Computed values

## In_W defect in a free-standing 2H-WSe2 monolayer
HSE results
remark: such sites, shapes and spins missed their lab check
shortest In–Se interatomic distance at charge +1: 2.66 angstrom
Bader (QTAIM) charge of the In atom, q = +1: 1.19 e
shortest In–Se interatomic distance at charge 0: 2.68 angstrom
Bader (QTAIM) charge of the In atom, q = 0: 1.21 e
shortest In–Se interatomic distance at charge -1: 2.66 angstrom
Bader (QTAIM) charge of the In atom, q = -1: 1.23 e